Computed values

formula	symmetry	functional	superconducting gap variation over the Fermi surface (r2SCAN) [%]	r2SCAN superconducting coherence length in the clean limit [nm]	London magnetic penetration depth of the defect-free crystal from r2SCAN [nm]	λ⟨ω²⟩ (r2SCAN) [meV²]	logarithmic average phonon frequency ω$_{log}$ [meV]
hexagonal NbSn$_{2}$ intermetallic	P6$_{2}$22	r²SCAN	22	44	95	209	15.8